Ba3TiS5 (space group I4/mcm); r2SCAN; ΔH<sub>f</sub>: -2.2 eV/atom
Ca2Cu3 (space group Cmce); r2SCAN; ΔH<sub>f</sub>: -0.1 eV/atom
Sr4CaMg4Co3(PO4)8 (space group P1); r2SCAN+U; ΔH<sub>f</sub>: -2.8 eV/atom
CdSnO3 (space group Pnma); r2SCAN; ΔH<sub>f</sub>: -1.6 eV/atom
Ca<sub>2</sub>NdNbO<sub>6</sub> (space group Pc, #7); HSE06; ΔH<sub>f</sub>: -3.2 eV/atom
CaYCu (space group Cmcm, #63); r2SCAN+rVV10; ΔH<sub>f</sub>: -0.1 eV/atom
Ca3ZnO4 (space group P4/mmm); r2SCAN+rVV10; ΔH<sub>f</sub>: -2.8 eV/atom
FeNi<sub>5</sub>Al<sub>2</sub> (space group Cmmm, #65); r2SCAN; ΔH<sub>f</sub>: -0.4 eV/atom
Mg2MnO6W (space group P-1); r2SCAN; ΔH<sub>f</sub>: -2.5 eV/atom
SrAu<sub>2</sub>O<sub>4</sub> (space group I4<sub>1</sub>/a, #88); r2SCAN+U; ΔH<sub>f</sub>: -1.3 eV/atom
Ti<sub>3</sub>C<sub>2</sub>Sb (space group P6<sub>3</sub>/mmc, #194); PBEsol; ΔH<sub>f</sub>: -0.8 eV/atom
K<sub>2</sub>S<sub>2</sub>O<sub>6</sub> (potassium dithionate) (space group P321, #150); r2SCAN; ΔH<sub>f</sub>: -1.8 eV/atom; vs measured: formation enthalpy -418.62 kcal/mol, or -1.8153 eV/atom (298 K)